First-principles data

Hf2RuPt (Pmmm) by DFT-PBEsol (remark: doubtful: it relaxed to a cell whose proportions differ from the given one's by over 8%) -> calculated band gap 0.00 eV